We ran DFT-HSE06 on an O vacancy with 2 H added, near the interface between amorphous SiO2 and the amorphous InGaZnO4 beneath it (model 2) (3.2 Å into the a-InGaZnO4 from interface 1) (remark: one site in one model; a nearby site is lower; a lower state of another sort isn't counted; a lower structure may be missing; the passivant doesn't stay bonded at the defect; the defect moves or rebonds away from this site; an unsure charge correction; its depth differs with its charge; not checked against measurements) and found that its binding energy relative to 2 separated H interstitials 5.0 Å deep in amorphous InGaZnO4 (positive for binding), with the Fermi level at the a-InGaZnO4 VBM is 1.29 eV.